Calculated properties

CaMgN3Ta in P2_1/m, no. 11, neutral N vacancy (next to 3 Ca and 3 Ta), supercell size: 24 atoms / HSE06 / theoretical widest DOS gap near the Fermi level E_F: 0.971 eV / theoretical occupied-unoccupied gap: 0.000 eV
In2Al4P3Sb3 in P3m1, Si substituting for Al (site 2 of 4), 6.25% Si / PBEsol / theoretical occupied-unoccupied gap: 0.000 eV
Cd2Hg2ZnSe5 in I-4m2, S substituting for Se (next to 2 Cd and 2 Zn), 10% S / SG4 / theoretical occupied-unoccupied gap: 0.021 eV
Al6BaRh in P4/mmm, no. 123, neutral Al vacancy (next to 3 Al and 2 Rh), 32-atom cell, chemical potentials of the pure elements / PET-MAD-S 1.6 (machine-learned potential) / defect formation energy: 2.33 eV
BaInP in P4/nmm, (100) surface, 11.3 Å film / PBEsol / near-Fermi-level density of states (DOS, window half-width ≈ 0.2 eV): 0.388 states/eV per atom
MgPtTe in F-43m, no. 216, substitutional Se on the Te site, 1 out of 8 / PET-OMat-S (machine-learned potential) / substitution energy: 0.28 eV
IrNb3Pt2(101) surface in P4/mmm, no. 123, slab thickness = 10.9 Å / PET-OMat-S (machine-learned potential) / γ_surf: 2.37 J/m2
CoNiW2(010) surface in C2/m, no. 12, slab thickness = 4.2 Å / HSE06 (remark: doubtful) / total magnetic moment per atom: 0.37 μB per atom
Sc4Rh2PdZn in R-3m / HSE06 / near-Fermi-level density of states (DOS, window half-width ≈ 0.4 eV): 0.449 states/eV per atom
HfPtS3Se in Pm, no. 6, two-dimensional crystal, layer count 2 / MS-PBEl / electron effective mass m*: 0.40 m_0
AlCaHSi(11-20) surface in P3m1, no. 156, slab thickness = 10.3 Å / PET-MAD-S 1.6 (machine-learned potential) / γ_surf: 1.04 J/m2
Hf2RuSi2 in C2/m, no. 12 / optB88-vdW / near-Fermi-level density of states (DOS, window half-width ≈ 0.4 eV): 0.485 states/eV per atom
Cd4ZnS4Te in R3m, Al substituting for Cd (site 4 of 4), 1 in 16 / PBEsol (remark: doubtful: it includes the strain energy of another functional's geometry) / substitution energy: 0.03 eV
Al3Nb2Pt(10-10) surface in P6_3/mmc, no. 194, slab thickness = 9.0 Å / PBEsol / near-Fermi-level density of states (DOS, window half-width ≈ 0.2 eV): 0.668 states/eV per atom
Cu3Ga3Pd(0001) surface in P6_3/m, no. 176, slab thickness = 8.3 Å / r2SCAN / average nearest-neighbor distance: 2.561 Å / slab thickness between the outermost nuclei: 6.612 Å / shortest interatomic distance: 2.533 Å
Au2Mg3Pt(101) surface in P4/mmm, no. 123, slab thickness = 9.1 Å / r2SCAN / γ_surf: 1.26 J/m2
O7Sn2Sr3 in Cmcm, no. 63 / HSE06 / theoretical widest DOS gap near the Fermi level E_F: 4.091 eV / theoretical occupied-unoccupied gap: 4.091 eV
OSbSe, two-dimensional crystal / HSEsol / ionization potential: 5.26 eV
Ga6AlN7 in R3m, Si substituting for N (site 1 of 7), 4.76% Si / PBEsol (remark: doubtful: the moment doesn't fit the electron count, so bands are partly filled on this k-mesh) / total magnetic moment per cell: 0.750 μ_B / maximum local spin moment: 0.161 μ_B
CuHfMoTi(110) surface in P4mm, no. 99, slab thickness = 4.6 Å / MACE-MPA-0 (machine-learned potential) / γ_surf: 1.80 J/m2
langasite Ba3Fe3O14Si2Ta, neutral Ta antisite on the Si site, 46-atom cell, chemical potentials of the pure elements / r2SCAN (remark: not the ground state) / defect formation energy: 0.85 eV
CuPZr2 in Amm2, no. 38, substitutional Pd on the Cu site, 1 out of 7 / MACE-MPA-0 (machine-learned potential) / substitution energy: -0.49 eV
GeZr2(10-10) surface in P-62m, no. 189, slab thickness = 19.2 Å / HSE06 / theoretical energy gap: 0.00 eV
HfMoCN in P31m, Cr substituting for Mo (6-fold site), 16.7% Cr / LDA / near-Fermi-level density of states (DOS, window half-width ≈ 0.4 eV): 0.454 states/eV per atom